{"compound": "LuRu", "space_group": "Pm-3m", "method": "r2SCAN meta-GGA", "bulk elastic modulus [GPa]": 136}